Simulation summary

aqueous reaction CH3C(O)OOH + H16GeSi9 (SMILES [SiH2]1[SiH]2[SiH2][SiH]3[SiH2][SiH]1[SiH2][GeH]([SiH2]2)[SiH2]3) → CH3COOH + H16GeOSi9 (SMILES [O]1[SiH2][SiH]2[SiH2][SiH]3[SiH2][SiH]([SiH2]2)[SiH2][GeH]1[SiH2]3), non-ionized species at 1 mol·L⁻¹ in pure water, solvent not modeled explicitly / ωB97M-V/SMD//B3LYP-D4 (remark: checked against only a few measurements) / Gibbs energy of reaction at 25 °C -397.7 kJ/mol / electronic energy of reaction -402.7 kJ/mol
the aqueous reaction HF + Si(OH)2(NH2)(NHSiH3) → SiH3(NH2) + SiF(OH)2(NH2), undissociated molecules at 1 mol/L in pure water, no explicit solvent / PBE0-D3(BJ)/SMD//B3LYP-D4 (remark: checked against only a few measurements; the continuum hydrates HF too weakly) / Gibbs energy of reaction at 25 °C -72.2 kJ/mol
transformation of CH$_{3}$C(O)OOH plus SiH(GeH$_{3}$)(SiH$_{3}$)$_{2}$ into CH$_{3}$COOH plus Si(OH)(GeH$_{3}$)(SiH$_{3}$)$_{2}$ under aqueous conditions, non-ionized species at 1 mol·L⁻¹ in pure water, solvent not modeled explicitly / LC-ωPBE-D3(BJ)/SMD//B3LYP-D4 (remark: checked against only a few measurements) / Gibbs energy of reaction at 25 °C -397.9 kJ/mol
transformation of H$_{2}$O$_{2}$ plus GeH(OH)(SiH$_{3}$)$_{2}$ into H$_{2}$O plus Ge(OH)$_{2}$(SiH$_{3}$)$_{2}$ under aqueous conditions, non-ionized species at 1 mol·L⁻¹ in pure water, solvent not modeled explicitly / PBE0-D3(BJ)/SMD//B3LYP-D4 (remark: checked against only a few measurements) / Gibbs energy of reaction at 25 °C -366.6 kJ/mol
transformation of S(O)$_{2}$(OH)(OOH) plus GeH$_{2}$(GeH$_{3}$)$_{2}$ into H$_{2}$SO$_{4}$ plus GeH(OH)(GeH$_{3}$)$_{2}$ under aqueous conditions, non-ionized species at 1 mol·L⁻¹ in pure water, solvent not modeled explicitly / PBE0-D3(BJ)/SMD//B3LYP-D4 (remark: checked against only a few measurements) / Gibbs energy of reaction at 25 °C -368.8 kJ/mol
reaction between H$_{3}$PO$_{4}$ and SiH(SiH$_{3}$)$_{3}$ in aqueous solution giving Si(SiH$_{3}$)$_{3}$(OP(O)(OH)$_{2}$) and H$_{2}$, non-ionized species at 1 mol·L⁻¹ in pure water, solvent not modeled explicitly / r2SCAN-D4/SMD//B3LYP-D4 (remark: checked against only a few measurements) / Gibbs energy of reaction at 25 °C -34.5 kJ/mol
aqueous conversion of Si(OH)$_{2}$(NH$_{2}$)(NHSiH$_{3}$) and H$_{3}$PO$_{4}$ into SiH$_{3}$(NH$_{2}$) and Si(OH)$_{2}$(NH$_{2}$)(OP(O)(OH)$_{2}$), non-ionized species at 1 mol·L⁻¹ in pure water, solvent not modeled explicitly / PBE0-D3(BJ)/SMD//B3LYP-D4 (remark: checked against only a few measurements) / Gibbs energy of reaction at 25 °C -45.2 kJ/mol
aqueous reaction NH3 + Ga(OH)2(NHGa(OH)2(H2O))(H2O) → Ga(OH)2(NH2)(H2O) + Ga(OH)2(NH2)(H2O), non-ionized species at 1 mol·L⁻¹ in pure water, solvent not modeled explicitly / PBE0-D3(BJ)/SMD//B3LYP-D4 (remark: checked against only a few measurements) / Gibbs energy of reaction at 25 °C -49.7 kJ/mol
HCl + Si(OH)$_{3}$(OSiF(OH)$_{2}$) → SiFCl(OH)$_{2}$ + Si(OH)$_{4}$ (in water), non-ionized species at 1 mol·L⁻¹ in pure water, solvent not modeled explicitly / LC-ωPBE-D3(BJ)/SMD//B3LYP-D4 (remark: checked against only a few measurements) / Gibbs energy of reaction at 25 °C 18.8 kJ/mol
the aqueous reaction NH3 + Si(NH2)3(N(SiH3)2) → Si(NH2)4 + SiH3(NHSiH3), undissociated molecules at 1 mol/L in pure water, no explicit solvent / DLPNO-CCSD(T)/CBS//B3LYP-D4 plus ωB97M-V/SMD solvation (remark: checked against only a few measurements) / Gibbs energy of reaction at 25 °C 10.7 kJ/mol
transformation of H$_{2}$O plus GeH(OH)(SiH$_{3}$)$_{2}$ into GeH(OH)$_{2}$(SiH$_{3}$) plus SiH$_{4}$ under aqueous conditions, non-ionized species at 1 mol·L⁻¹ in pure water, solvent not modeled explicitly / PBE0-D3(BJ)/SMD//B3LYP-D4 (remark: checked against only a few measurements) / Gibbs energy of reaction at 25 °C -16.0 kJ/mol
the aqueous reaction H2O2 + Y(OH)2(OYF2(H2O))(H2O) → YF2(OOH)(H2O) + Y(OH)3(H2O), undissociated molecules at 1 mol/L in pure water, no explicit solvent / PBE0-D3(BJ)/SMD//B3LYP-D4 (remark: checked against only a few measurements) / Gibbs energy of reaction at 25 °C 29.8 kJ/mol